Computed values

crystal & system & functional & remark & transition-state Bader charge of the reacting Pt atom [e] & transition-state Bader charge of the reacting C atom [e] & transition-state Bader charge of the reacting O atom [e] \\
\hline
clean (111) facet of Pt & reaction C2H3O2* → C2H2O + HO* at a full inhibitor layer of acetic acid (bound by AcOH → C2H3O2* + ½ H2; 7.2 per nm²), slab cell with a surface area of 1.67 nm² & r²SCAN+rVV10 & the saddle may be that of another motion & 0.19 & 1.05 & -0.87 \\